Relaxed structures from a DFT study of Li on Mg's site next to Sc on Mg's site in MgO (Fm-3m)

They can include metastable forms and reference structures, such as a clean host or a free molecule. Learned potentials proposed many of the starting structures, and made any amorphous part.

A periodic cell (LiMg78O80Sc, charge +1, net moment 1 μB), relaxed in HSE06:
160
Lattice="4.2019 8.4039 -8.4039 8.4039 8.4039 4.2019 8.4039 -8.4039 4.2019" pbc="T T T"
O 8.405 4.202 -6.299
Mg 4.198 6.313 -6.321
O 6.302 6.304 -6.302
Mg 8.402 6.303 -6.301
Mg 6.278 8.401 -6.31
O 8.405 8.404 -6.301
Mg 8.411 10.505 -6.292
O 8.394 2.106 -4.202
Mg 10.456 2.078 -4.2
Mg 4.202 4.211 -4.208
O 6.299 4.203 -4.199
Mg 8.395 4.203 -4.203
O 10.527 4.191 -4.203
Mg 12.596 4.331 -4.194
O 4.199 6.303 -4.202
Mg 6.297 6.305 -4.204
O 8.406 6.3 -4.203
Mg 10.492 6.322 -4.205
O 12.605 6.332 -4.202
O 6.303 8.404 -4.201
Mg 8.396 8.406 -4.207
O 10.503 8.408 -4.203
O 8.4 10.506 -4.204
Mg 10.503 10.509 -4.205
O 10.498 12.601 -4.206
Mg 12.602 12.597 -4.2
Li 12.545 16.606 -4.144
Mg 6.322 -0.001 -2.101
O 8.405 0.001 -2.101
Mg 10.527 0.001 -2.124
O 12.609 0.015 -2.081
O 2.089 2.093 -2.09
Mg 4.236 2.128 -2.103
O 6.302 2.1 -2.101
Mg 8.403 2.099 -2.099
O 10.513 2.104 -2.109
Mg 12.602 2.078 -2.053
O 14.7 2.101 -2.107
O 4.193 4.2 -2.096
Mg 6.308 4.208 -2.102
O 8.408 4.202 -2.105
Mg 10.502 4.193 -2.104
O 12.605 4.192 -2.123
Mg 14.707 4.203 -2.093
O 6.302 6.302 -2.101
Mg 8.399 6.299 -2.108
O 10.508 6.304 -2.105
Mg 12.607 6.321 -2.094
O 14.7 6.302 -2.104
Mg 16.809 6.305 -2.098
O 8.406 8.403 -2.104
Mg 10.503 8.409 -2.119
O 12.603 8.408 -2.098
Mg 14.712 8.409 -2.105
Mg 8.401 10.509 -2.111
O 10.503 10.503 -2.102
Mg 12.608 10.511 -2.105
O 14.704 10.504 -2.099
Mg 10.506 12.614 -2.112
O 12.603 12.6 -2.094
Mg 14.702 12.602 -2.097
O 10.498 -4.203 0.007
Mg 6.309 -2.105 0.002
O 8.405 -2.106 0.005
Mg 10.508 -2.094 -0.006
O 2.148 0.008 -0.007
Mg 4.241 -0.007 0.032
O 6.306 -0.002 -0.003
Mg 8.412 0.003 -0.006
O 10.504 0.001 0
Mg 12.603 -0.004 0.007
Mg 2.148 2.103 0.039
O 4.208 2.103 -0.004
Mg 6.312 2.105 0.003
O 8.406 2.102 -0.004
Mg 10.501 2.095 0.002
O 12.606 2.107 0.009
Mg 14.709 2.098 0.004
Mg 4.213 4.207 0.004
O 6.303 4.203 -0.002
Mg 8.402 4.199 -0.001
O 10.509 4.202 -0.002
Mg 12.607 4.197 0.005
O 14.702 4.203 -0.003
Mg 16.811 4.206 -0.002
Mg 6.3 6.303 -0.001
O 8.409 6.303 0
Mg 10.5 6.274 -0.03
O 12.6 6.303 0.001
Mg 14.713 6.3 -0.002
O 16.807 6.303 -0.003
Mg 18.926 6.313 0.001
Mg 8.371 8.397 -0.04
O 10.508 8.405 0.009
Mg 12.63 8.407 -0.023
O 14.703 8.403 0.002
Mg 16.802 8.401 -0.001
O 18.887 8.419 -0.005
Mg 10.507 10.533 -0.036
O 12.598 10.503 0.009
Mg 14.709 10.509 -0.003
Mg 6.293 -4.201 2.101
O 8.404 -4.221 2.131
Mg 10.503 -4.188 2.1
O 6.307 -2.103 2.104
Mg 8.404 -2.078 2.091
O 10.498 -2.104 2.107
Mg 12.605 -2.098 2.1
Mg 6.309 0.005 2.105
O 8.404 0.004 2.098
Mg 10.506 0.005 2.1
O 12.604 -0.001 2.103
Mg 14.699 -0.001 2.094
O 6.302 2.101 2.098
Mg 8.404 2.101 2.099
O 10.505 2.1 2.101
Mg 12.605 2.099 2.103
O 14.707 2.101 2.101
Mg 6.3 4.198 2.103
O 8.406 4.196 2.093
Mg 10.502 4.183 2.105
O 12.605 4.204 2.102
Mg 14.712 4.198 2.1
O 16.808 4.204 2.099
O 6.301 6.304 2.099
Mg 8.367 6.278 2.12
O 10.503 6.309 2.103
Mg 12.635 6.274 2.105
O 14.707 6.304 2.101
Mg 16.815 6.306 2.096
O 18.91 6.305 2.098
O 8.41 8.413 2.053
Sc 10.469 8.399 2.136
O 12.596 8.404 2.098
O 8.408 -6.293 4.197
O 10.472 -4.222 4.201
Mg 10.514 -2.078 4.203
O 12.599 -2.107 4.202
Mg 8.405 0.015 4.2
O 10.505 0.004 4.202
Mg 12.608 0.002 4.204
O 14.703 0 4.2
O 8.403 2.101 4.201
Mg 10.506 2.101 4.202
O 12.608 2.102 4.203
Mg 14.696 2.1 4.193
O 16.811 2.103 4.195
O 10.511 4.196 4.202
Mg 12.605 4.199 4.206
O 14.711 4.2 4.206
Mg 16.805 4.208 4.188
O 8.408 6.249 4.197
Mg 10.484 6.278 4.239
O 12.605 6.302 4.199
O 12.599 -4.203 6.297
O 12.603 0.001 6.301
Mg 14.712 -0.002 6.325
Mg 12.6 2.099 6.299
O 14.711 2.101 6.308
Mg 16.768 2.103 6.254

A periodic cell (LiMg78O80Sc), relaxed in HSE06:
160
Lattice="4.2019 8.4039 -8.4039 8.4039 8.4039 4.2019 8.4039 -8.4039 4.2019" pbc="T T T"
Mg 4.197 6.332 -6.33
O 6.305 6.303 -6.302
Mg 8.402 6.303 -6.301
Mg 6.27 8.404 -6.313
O 8.406 8.404 -6.299
Mg 8.402 10.505 -6.301
O 8.399 2.106 -4.203
Mg 10.531 2.073 -4.199
O 2.101 4.202 -4.2
Mg 4.203 4.213 -4.209
O 6.302 4.202 -4.201
Mg 8.408 4.198 -4.204
O 10.5 4.209 -4.204
Mg 12.601 4.206 -4.199
O 4.202 6.298 -4.198
Mg 6.298 6.306 -4.206
O 8.403 6.303 -4.202
Mg 10.503 6.301 -4.205
O 6.308 8.404 -4.197
Mg 8.398 8.404 -4.208
O 10.505 8.404 -4.203
O 8.403 10.505 -4.202
Mg 10.503 10.507 -4.205
O 10.499 12.6 -4.204
Mg 12.601 12.603 -4.199
Li 12.538 0.001 -4.136
Mg 6.321 0 -2.102
O 8.399 0 -2.097
Mg 10.531 0 -2.128
O 12.608 0 -2.055
O 2.1 2.096 -2.101
Mg 4.229 2.13 -2.098
O 6.302 2.1 -2.101
Mg 8.411 2.098 -2.106
O 10.504 2.103 -2.101
Mg 12.601 2.072 -2.128
O 14.708 2.102 -2.1
O 4.199 4.202 -2.102
Mg 6.308 4.208 -2.103
O 8.405 4.202 -2.101
Mg 10.508 4.192 -2.111
O 12.606 4.209 -2.096
Mg 14.703 4.205 -2.098
O 6.303 6.303 -2.101
Mg 8.4 6.299 -2.108
O 10.505 6.306 -2.102
Mg 12.608 6.3 -2.105
O 14.705 6.305 -2.1
Mg 16.81 6.306 -2.097
O 8.407 8.404 -2.103
Mg 10.505 8.404 -2.118
O 12.604 8.404 -2.101
Mg 14.713 8.404 -2.106
Mg 8.4 10.51 -2.108
O 10.505 10.502 -2.102
Mg 12.608 10.509 -2.105
O 14.705 10.503 -2.1
Mg 16.81 10.503 -2.097
Mg 10.508 12.617 -2.111
O 12.606 12.599 -2.096
Mg 14.703 12.604 -2.098
Mg 6.308 -2.105 0.002
O 8.403 -2.101 -0.002
Mg 10.509 -2.094 -0.006
O 2.163 0 -0.009
Mg 4.232 0 0.032
O 6.303 0 -0.003
Mg 8.412 0 -0.005
O 10.499 0 0.004
Mg 12.602 0 -0.004
Mg 2.07 2.115 0.036
O 4.202 2.104 -0.005
Mg 6.308 2.105 0.002
O 8.403 2.101 -0.002
Mg 10.509 2.094 -0.006
O 12.606 2.106 0.004
Mg 14.702 2.099 -0.004
Mg 4.201 4.205 0.003
O 6.302 4.203 -0.001
Mg 8.402 4.2 -0.001
O 10.505 4.203 0.002
Mg 12.607 4.192 -0.007
O 14.706 4.203 0.001
Mg 16.812 4.207 -0.002
Mg 6.3 6.304 0
O 8.408 6.301 -0.002
Mg 10.501 6.275 -0.029
O 12.601 6.307 0.005
Mg 14.713 6.3 -0.003
O 16.802 6.299 -0.001
Mg 18.935 6.332 0.003
Mg 8.371 8.404 -0.032
O 10.511 8.404 0.006
Mg 12.629 8.404 -0.023
O 14.704 8.404 0.001
Mg 16.813 8.404 0
O 18.862 8.404 -0.004
Mg 10.501 10.534 -0.029
O 12.601 10.502 0.005
Mg 14.713 10.509 -0.003
O 8.412 8.404 2.037
O 4.2 -4.201 2.1
Mg 6.299 -4.199 2.104
O 8.405 -4.195 2.094
Mg 10.501 -4.183 2.103
O 6.302 -2.099 2.099
Mg 8.404 -2.098 2.098
O 10.504 -2.098 2.101
Mg 12.606 -2.098 2.099
Mg 6.307 0 2.105
O 8.402 0 2.1
Mg 10.505 0 2.098
O 12.605 0 2.101
Mg 14.7 0 2.094
O 6.302 2.1 2.099
Mg 8.404 2.099 2.098
O 10.504 2.099 2.101
Mg 12.606 2.099 2.099
O 14.707 2.102 2.101
Mg 6.299 4.2 2.104
O 8.405 4.196 2.094
Mg 10.501 4.184 2.103
O 12.603 4.203 2.1
Mg 14.712 4.197 2.099
O 16.808 4.203 2.101
O 6.301 6.303 2.097
Mg 8.366 6.29 2.13
O 10.504 6.309 2.101
Mg 12.633 6.275 2.104
O 14.706 6.305 2.101
Mg 16.815 6.307 2.096
O 18.908 6.302 2.101
Sc 10.463 8.404 2.142
O 12.599 8.404 2.095
O 8.409 -6.249 4.196
O 10.51 -4.195 4.2
O 8.403 -2.098 4.201
Mg 10.507 -2.098 4.202
O 12.606 -2.1 4.201
Mg 8.406 0 4.199
O 10.503 0 4.201
Mg 12.609 0 4.204
O 14.703 0 4.198
O 8.403 2.099 4.201
Mg 10.507 2.099 4.202
O 12.606 2.101 4.201
Mg 14.704 2.101 4.202
O 16.812 2.104 4.2
O 10.51 4.196 4.2
Mg 12.605 4.2 4.205
O 14.706 4.202 4.201
Mg 16.806 4.205 4.201
O 8.409 6.25 4.196
Mg 10.474 6.29 4.238
O 12.606 6.301 4.197
O 12.604 -4.202 6.302
O 12.6 0 6.297
Mg 14.715 0 6.333
O 14.705 2.102 6.299
Mg 16.77 2.115 6.332

A periodic cell (LiMg78O80Sc, charge +1, net moment 1 μB), relaxed in DD-r2SCAN (33.3% exact exchange):
160
Lattice="4.1658 8.3316 -8.3316 8.3316 8.3316 4.1658 8.3316 -8.3316 4.1658" pbc="T T T"
Mg 4.161 6.259 -6.261
Mg 6.22 8.327 -6.253
O 8.333 4.163 -6.243
O 6.248 6.247 -6.246
Mg 8.329 6.246 -6.245
O 8.332 8.331 -6.245
Mg 8.34 10.412 -6.235
O 8.319 2.086 -4.165
Mg 10.348 2.052 -4.163
O 10.444 4.146 -4.166
Mg 4.166 4.174 -4.17
O 6.245 4.165 -4.161
Mg 8.323 4.165 -4.166
Mg 12.491 4.316 -4.161
O 4.163 6.244 -4.162
Mg 6.243 6.249 -4.166
O 8.335 6.243 -4.165
Mg 10.4 6.267 -4.168
O 12.496 6.284 -4.165
O 6.249 8.33 -4.163
Mg 8.324 8.332 -4.17
O 10.411 8.335 -4.166
O 8.327 10.414 -4.166
Mg 10.413 10.417 -4.167
O 12.496 10.413 -4.165
O 10.407 12.491 -4.168
Mg 12.492 12.486 -4.162
Li 12.427 16.436 -4.096
Mg 6.267 -0.003 -2.082
O 8.331 -0.001 -2.082
Mg 10.437 -0.003 -2.105
O 12.499 0.01 -2.059
O 2.07 2.08 -2.07
Mg 4.203 2.11 -2.086
O 6.249 2.08 -2.082
Mg 8.33 2.078 -2.078
O 10.423 2.082 -2.092
O 14.572 2.082 -2.088
O 12.497 4.147 -2.111
O 4.158 4.162 -2.076
Mg 6.254 4.17 -2.083
O 8.337 4.163 -2.086
Mg 10.414 4.152 -2.087
Mg 14.58 4.165 -2.075
O 6.248 6.246 -2.081
Mg 8.327 6.242 -2.088
O 10.419 6.246 -2.087
O 14.573 6.245 -2.085
Mg 16.664 6.249 -2.079
Mg 12.499 6.265 -2.073
O 8.333 8.328 -2.086
Mg 10.413 8.334 -2.1
O 12.494 8.335 -2.078
Mg 14.585 8.334 -2.086
Mg 8.328 10.417 -2.093
O 10.413 10.412 -2.083
Mg 12.5 10.419 -2.086
O 14.577 10.412 -2.079
Mg 10.416 12.505 -2.092
O 12.495 12.49 -2.075
Mg 14.575 12.492 -2.077
Mg 12.493 2.051 -2.017
O 10.408 -4.169 0.008
Mg 6.254 -2.089 0.004
O 8.332 -2.089 0.005
Mg 10.417 -2.078 -0.004
O 2.125 0.013 0
Mg 4.206 -0.01 0.035
O 6.252 -0.003 -0.001
Mg 8.339 0 -0.005
O 10.413 -0.001 0.002
Mg 12.493 -0.01 0.006
Mg 2.15 2.089 0.041
O 4.175 2.084 -0.003
Mg 6.259 2.085 0.005
O 8.333 2.082 -0.003
Mg 10.409 2.074 0.005
O 12.497 2.086 0.013
Mg 14.583 2.078 0.007
Mg 4.177 4.173 0.005
O 6.25 4.166 -0.001
Mg 8.33 4.161 0
O 10.419 4.163 -0.002
Mg 12.498 4.159 0.006
O 14.574 4.164 -0.002
Mg 16.665 4.168 0
Mg 6.245 6.247 0.001
O 8.337 6.247 0.002
Mg 10.41 6.216 -0.029
O 12.491 6.247 0.002
Mg 14.586 6.244 0
O 16.659 6.245 -0.001
Mg 18.758 6.258 0.003
Mg 8.297 8.322 -0.04
O 10.416 8.331 0.006
Mg 12.523 8.332 -0.022
O 14.576 8.328 0.003
Mg 16.659 8.322 0.001
O 18.723 8.342 -0.003
Mg 10.418 10.443 -0.037
O 12.489 10.41 0.01
Mg 14.582 10.416 -0.002
O 8.331 8.344 2.04
Mg 6.24 -4.167 2.085
O 8.331 -4.186 2.116
Mg 10.413 -4.152 2.084
O 6.252 -2.086 2.088
Mg 8.331 -2.061 2.071
O 10.408 -2.086 2.09
Mg 12.497 -2.082 2.083
Mg 6.254 0.003 2.088
O 8.331 0.003 2.081
Mg 10.415 0.003 2.083
O 12.495 -0.003 2.086
Mg 14.572 -0.003 2.077
O 6.248 2.081 2.082
Mg 8.331 2.081 2.083
O 10.414 2.08 2.084
Mg 12.495 2.078 2.086
O 14.58 2.081 2.084
Mg 10.411 4.145 2.088
Mg 6.246 4.16 2.086
O 8.333 4.158 2.076
O 12.496 4.165 2.086
Mg 14.585 4.16 2.083
O 16.662 4.166 2.082
O 6.246 6.247 2.082
Mg 8.293 6.221 2.103
O 10.411 6.249 2.086
Mg 12.527 6.217 2.088
O 14.58 6.247 2.084
O 18.746 6.247 2.083
Mg 16.669 6.25 2.08
Sc 10.378 8.326 2.119
O 12.49 8.331 2.082
O 8.339 -6.254 4.159
O 10.381 -4.187 4.166
Mg 10.426 -2.061 4.168
O 12.491 -2.089 4.167
Mg 8.333 0.014 4.164
O 10.416 0.003 4.168
Mg 12.5 0 4.169
O 14.577 -0.001 4.165
Mg 10.415 2.081 4.167
O 12.499 2.082 4.168
Mg 14.567 2.08 4.157
O 16.666 2.084 4.156
O 10.42 4.158 4.168
Mg 12.496 4.161 4.171
O 14.584 4.162 4.171
Mg 16.661 4.173 4.153
O 8.335 6.19 4.162
Mg 10.393 6.221 4.206
O 12.495 6.247 4.165
O 12.49 -4.17 6.243
O 12.493 -0.001 6.248
Mg 12.489 2.078 6.245
Mg 16.622 2.089 6.181
Mg 14.585 -0.004 6.275
O 14.585 2.082 6.256

A periodic cell (LiMg78O80Sc), relaxed in DD-r2SCAN (33.3% exact exchange):
160
Lattice="4.1658 8.3316 -8.3316 8.3316 8.3316 4.1658 8.3316 -8.3316 4.1658" pbc="T T T"
Mg 4.16 6.278 -6.274
Mg 6.216 8.332 -6.255
O 8.329 4.166 -6.248
O 6.25 6.247 -6.245
Mg 8.328 6.249 -6.244
O 8.334 8.332 -6.242
Mg 8.328 10.415 -6.244
O 8.325 2.087 -4.165
Mg 10.439 2.054 -4.161
Mg 4.166 4.177 -4.171
O 6.247 4.165 -4.163
Mg 8.334 4.161 -4.165
O 10.409 4.172 -4.166
Mg 12.492 4.17 -4.161
O 4.165 6.244 -4.159
O 8.33 6.249 -4.164
Mg 10.412 6.247 -4.167
Mg 6.243 6.251 -4.167
O 12.496 6.252 -4.165
O 6.252 8.332 -4.159
Mg 8.325 8.332 -4.169
O 10.414 8.332 -4.164
O 8.33 10.415 -4.164
Mg 10.412 10.417 -4.167
O 12.496 10.412 -4.165
O 10.409 12.492 -4.166
Mg 12.492 12.493 -4.161
Li 12.429 0 -4.098
Mg 6.266 0 -2.081
O 8.326 0 -2.077
Mg 10.439 0 -2.107
O 2.081 2.082 -2.082
Mg 4.193 2.112 -2.078
O 6.247 2.082 -2.081
Mg 8.338 2.08 -2.086
O 10.412 2.085 -2.081
Mg 12.492 2.054 -2.108
O 14.581 2.084 -2.079
O 4.163 4.166 -2.082
Mg 6.253 4.171 -2.082
O 8.331 4.166 -2.081
Mg 10.417 4.155 -2.091
O 12.496 4.172 -2.076
Mg 14.576 4.168 -2.078
O 16.66 4.165 -2.082
O 6.248 6.249 -2.081
Mg 8.327 6.244 -2.088
Mg 12.499 6.245 -2.085
O 10.413 6.251 -2.082
O 14.577 6.251 -2.08
Mg 16.665 6.251 -2.077
O 8.333 8.332 -2.083
Mg 10.413 8.332 -2.098
O 12.495 8.332 -2.081
Mg 14.586 8.332 -2.086
Mg 8.327 10.419 -2.088
O 10.413 10.412 -2.082
Mg 12.499 10.418 -2.085
O 14.577 10.413 -2.08
Mg 16.665 10.412 -2.077
Mg 10.417 12.508 -2.091
O 12.496 12.491 -2.076
Mg 14.576 12.495 -2.078
O 12.498 0 -2.035
O 10.413 -4.165 0.003
Mg 6.253 -2.087 0.004
O 8.33 -2.083 0
Mg 10.417 -2.076 -0.005
O 2.145 0 -0.001
Mg 4.197 0 0.035
O 6.249 0 0
Mg 8.338 0 -0.003
O 10.408 0 0.006
Mg 12.493 0 -0.002
Mg 2.052 2.097 0.039
O 4.165 2.085 -0.002
Mg 6.253 2.087 0.004
O 8.33 2.083 0
Mg 10.417 2.076 -0.005
O 12.496 2.088 0.006
Mg 14.574 2.081 -0.002
Mg 4.164 4.169 0.005
O 6.247 4.166 0.001
Mg 8.329 4.163 0.001
O 10.413 4.165 0.003
Mg 12.498 4.155 -0.005
O 14.579 4.166 0.003
Mg 16.666 4.171 0
Mg 6.245 6.249 0.002
O 8.334 6.247 0
Mg 10.41 6.219 -0.028
Mg 14.586 6.245 -0.001
O 16.657 6.244 0.001
O 12.492 6.252 0.007
Mg 18.771 6.277 0.004
Mg 8.297 8.332 -0.031
O 10.419 8.332 0.004
Mg 12.521 8.332 -0.022
O 14.577 8.332 0.003
Mg 16.667 8.332 0.002
O 18.698 8.332 -0.001
Mg 10.41 10.444 -0.028
O 12.492 10.411 0.007
Mg 14.586 10.418 -0.001
O 8.333 8.332 2.02
Mg 6.244 -4.164 2.088
O 8.331 -4.159 2.078
Mg 10.41 -4.148 2.087
O 6.247 -2.081 2.083
Mg 8.331 -2.08 2.082
O 10.413 -2.081 2.085
Mg 12.496 -2.08 2.083
Mg 6.253 0 2.09
O 8.329 0 2.084
Mg 10.414 0 2.082
O 12.495 0 2.085
Mg 14.572 0 2.078
O 6.247 2.081 2.083
Mg 8.331 2.081 2.082
O 10.413 2.081 2.085
Mg 12.496 2.08 2.083
O 14.58 2.083 2.085
Mg 10.41 4.148 2.087
Mg 6.244 4.164 2.088
O 8.331 4.159 2.078
O 12.494 4.166 2.084
Mg 14.584 4.16 2.083
O 16.663 4.166 2.085
O 6.245 6.248 2.081
Mg 8.292 6.235 2.113
O 10.413 6.249 2.084
Mg 12.524 6.219 2.088
O 14.579 6.25 2.085
O 18.744 6.247 2.085
Mg 16.67 6.252 2.08
Sc 10.373 8.332 2.125
O 12.493 8.332 2.079
O 8.336 -6.196 4.162
O 10.419 -4.159 4.166
Mg 10.415 -2.08 4.168
O 12.496 -2.083 4.167
Mg 8.333 0 4.165
O 10.412 0 4.167
Mg 12.499 0 4.169
O 14.574 0 4.163
Mg 10.415 2.08 4.168
O 12.496 2.083 4.167
Mg 14.576 2.082 4.168
O 16.666 2.085 4.166
O 10.419 4.159 4.166
Mg 12.495 4.163 4.171
O 14.578 4.165 4.167
Mg 16.66 4.169 4.166
O 8.336 6.196 4.162
Mg 10.384 6.235 4.205
O 12.497 6.247 4.163
O 12.491 0 6.245
O 14.576 2.084 6.247
Mg 14.587 0 6.28
Mg 16.624 2.097 6.279

A periodic cell (LiMg78O80Sc), relaxed in r2SCAN:
160
Lattice="4.2038 8.4076 -8.4076 8.4076 8.4076 4.2038 8.4076 -8.4076 4.2038" pbc="T T T"
O 8.404 4.204 -6.304
Mg 4.198 6.335 -6.331
O 6.306 6.305 -6.302
Mg 8.404 6.306 -6.301
Mg 6.272 8.408 -6.311
O 8.408 8.408 -6.299
Mg 8.404 10.51 -6.301
O 8.401 2.107 -4.202
Mg 10.534 2.073 -4.199
Mg 4.203 4.214 -4.208
O 6.303 4.204 -4.2
Mg 8.41 4.199 -4.203
O 10.503 4.21 -4.203
Mg 12.605 4.208 -4.199
O 4.202 6.301 -4.197
Mg 6.299 6.308 -4.205
O 8.405 6.306 -4.202
Mg 10.506 6.304 -4.205
O 12.609 6.309 -4.202
O 6.309 8.408 -4.196
Mg 8.4 8.408 -4.207
O 10.508 8.408 -4.202
O 8.405 10.51 -4.202
Mg 10.506 10.512 -4.205
O 12.609 10.507 -4.202
O 10.503 12.606 -4.203
Mg 12.605 12.608 -4.199
Li 12.545 0 -4.138
Mg 6.323 0 -2.1
O 8.402 0 -2.096
Mg 10.534 0 -2.127
O 12.612 0 -2.053
O 2.099 2.1 -2.1
Mg 4.229 2.13 -2.096
O 6.303 2.101 -2.1
Mg 8.414 2.099 -2.104
O 10.507 2.104 -2.099
Mg 12.605 2.073 -2.127
O 14.713 2.102 -2.098
O 4.2 4.203 -2.1
Mg 6.309 4.209 -2.101
O 8.407 4.204 -2.099
Mg 10.511 4.193 -2.109
O 12.61 4.211 -2.095
Mg 14.708 4.206 -2.097
O 16.812 4.204 -2.101
O 6.305 6.306 -2.099
Mg 8.403 6.301 -2.106
O 10.508 6.309 -2.1
Mg 12.612 6.302 -2.103
O 14.71 6.308 -2.099
Mg 16.816 6.308 -2.096
O 8.409 8.408 -2.101
Mg 10.508 8.408 -2.117
O 12.608 8.408 -2.099
Mg 14.718 8.408 -2.104
Mg 8.403 10.514 -2.106
O 10.508 10.507 -2.1
Mg 12.612 10.513 -2.104
O 14.71 10.508 -2.099
Mg 16.816 10.507 -2.096
Mg 10.511 12.622 -2.109
O 12.61 12.605 -2.095
Mg 14.708 12.609 -2.097
O 10.508 -4.204 0.004
Mg 6.309 -2.106 0.004
O 8.406 -2.102 0.001
Mg 10.512 -2.095 -0.004
O 2.162 0 -0.003
Mg 4.233 0 0.033
O 6.305 0 0
Mg 8.414 0 -0.003
O 10.503 0 0.006
Mg 12.606 0 -0.001
Mg 2.07 2.115 0.038
O 4.202 2.104 -0.002
Mg 6.309 2.106 0.004
O 8.406 2.102 0.001
Mg 10.512 2.095 -0.004
O 12.61 2.107 0.007
Mg 14.707 2.1 -0.001
Mg 4.201 4.207 0.006
O 6.303 4.204 0.001
Mg 8.404 4.201 0.001
O 10.508 4.204 0.004
Mg 12.611 4.193 -0.005
O 14.711 4.204 0.004
Mg 16.817 4.209 0.001
Mg 6.301 6.307 0.003
O 8.41 6.304 0.001
Mg 10.504 6.278 -0.026
O 12.605 6.309 0.008
Mg 14.718 6.302 0
O 16.808 6.301 0.002
Mg 18.942 6.335 0.005
Mg 8.374 8.408 -0.03
O 10.514 8.408 0.005
Mg 12.633 8.408 -0.02
O 14.709 8.408 0.004
Mg 16.819 8.408 0.002
O 18.868 8.408 -0.001
Mg 10.504 10.538 -0.026
O 12.605 10.506 0.008
Mg 14.718 10.513 0
O 8.411 8.408 2.041
Mg 6.3 -4.202 2.108
O 8.407 -4.197 2.097
Mg 10.504 -4.185 2.106
O 6.303 -2.1 2.102
Mg 8.406 -2.099 2.102
O 10.507 -2.099 2.104
Mg 12.61 -2.099 2.102
Mg 6.308 0 2.109
O 8.404 0 2.104
Mg 10.508 0 2.102
O 12.609 0 2.105
Mg 14.705 0 2.097
O 6.303 2.1 2.102
Mg 8.406 2.099 2.102
O 10.507 2.1 2.104
Mg 12.61 2.099 2.103
O 14.712 2.102 2.105
Mg 6.3 4.202 2.108
O 8.407 4.197 2.097
Mg 10.504 4.185 2.106
O 12.607 4.205 2.104
Mg 14.717 4.199 2.103
O 16.814 4.204 2.105
O 6.302 6.305 2.101
Mg 8.369 6.293 2.133
O 10.507 6.308 2.104
Mg 12.637 6.278 2.107
O 14.711 6.307 2.104
Mg 16.821 6.309 2.099
O 18.915 6.304 2.105
Sc 10.465 8.408 2.146
O 12.606 8.408 2.099
O 8.411 -6.252 4.2
O 10.513 -4.197 4.204
Mg 10.51 -2.099 4.207
O 12.61 -2.102 4.206
Mg 8.408 0 4.203
O 10.507 0 4.205
Mg 12.613 0 4.208
O 14.707 0 4.202
Mg 10.51 2.099 4.207
O 12.61 2.102 4.206
Mg 14.709 2.101 4.207
O 16.818 2.104 4.205
O 10.513 4.197 4.204
Mg 12.609 4.201 4.21
O 14.711 4.203 4.205
Mg 16.812 4.207 4.205
O 8.411 6.253 4.2
Mg 10.477 6.293 4.242
O 12.61 6.304 4.202
O 12.604 0 6.302
Mg 14.719 0 6.338
O 14.71 2.102 6.305
Mg 16.777 2.115 6.337
